Crystal  System  Method  Remark  Result
an O vacancy holding one H in amorphous Sn-Zn oxide (Sn:Zn = 1:2)  mean over sites  r²SCAN  a learned potential made the glass; not checked against measurements  ΔE_fill per H from H2 gas, empty vacancy q = 0, filled vacancy q = +1, EF at CBM (negative = energetically favourable) -0.28 eV; ΔE_fill per H from H2 gas, empty vacancy q = +2, filled vacancy q = +1, EF at CBM (negative = energetically favourable) -0.51 eV
an O vacancy holding one H in amorphous In-Hf oxide (In:Hf = 5:1)  mean over 4 sites with 4 In around the site  HSE06  a learned potential made the glass; not checked against measurements  ΔE_fill per H from H2 gas, empty vacancy q = 0, filled vacancy q = +1, EF at CBM (negative = energetically favourable) -0.14 eV